First-principles data

[r2SCAN] Ag4InGa3 in Imm2: plasma frequency = 6.75 eV, rms Fermi velocity = 9.88 ×10⁵ m/s, resistivity times mean free path = 11.3 ×10⁻¹⁶ Ω m², lowest plasma frequency = 5.57 eV, highest plasma frequency = 7.51 eV, resistivity times mean free path along best axis = 9.17 ×10⁻¹⁶ Ω m²
[r2SCAN] V4WFe in P4/mmm, no. 123: plasma frequency = 4.63 eV, rms Fermi velocity = 3.97 ×10⁵ m/s, resistivity times mean free path = 10.1 ×10⁻¹⁶ Ω m², lowest plasma frequency = 2.98 eV, highest plasma frequency = 5.27 eV, resistivity times mean free path along best axis = 7.76 ×10⁻¹⁶ Ω m²
[r2SCAN] Hf2TiAs3 in P-3m1, no. 164: plasma frequency = 3.58 eV, rms Fermi velocity = 4.71 ×10⁵ m/s, resistivity times mean free path = 19.8 ×10⁻¹⁶ Ω m², lowest plasma frequency = 3.50 eV, highest plasma frequency = 3.73 eV, resistivity times mean free path along best axis = 17.9 ×10⁻¹⁶ Ω m²
[r2SCAN] La2Au2Zn15 in R-3m, no. 166: plasma frequency = 3.64 eV, rms Fermi velocity = 4.94 ×10⁵ m/s, resistivity times mean free path = 20.3 ×10⁻¹⁶ Ω m², lowest plasma frequency = 3.50 eV, highest plasma frequency = 3.89 eV, resistivity times mean free path along best axis = 17.5 ×10⁻¹⁶ Ω m²